With r²SCAN+rVV10, we obtain for GeSeS (Pmmn, No. 59) a magnetic moment per atom of 0.0 μ_B/atom. Calculations on MgCl2 (magnesium chloride) (Pnma, No. 62) with HSE06 yield a magnetic moment per atom of 0.0 μ_B/atom. With r²SCAN, we obtain for Pd2HgZn (I4/mmm) a magnetic moment per atom of 0.0 μ_B/atom. With PBEsol, we obtain for PbZn2S2 (P3m1) a magnetic moment per atom of 0.0 μ_B/atom. Calculations on CaScAl4 (R-3m, No. 166) with r²SCAN yield a magnetic moment per atom of 0.0 μ_B/atom. Calculations on Na2LiInP2 (Ibam, No. 72) with r²SCAN+rVV10 yield a magnetic moment per atom of 0.0 μ_B/atom. With r²SCAN, we obtain for KICl2 (potassium dichloroiodate) (R-3m, No. 166) a magnetic moment per atom of 0.0 μ_B/atom. With r²SCAN, we obtain for Tc6CoGe (Pmm2) a magnetic moment per atom of 0.0 μ_B/atom.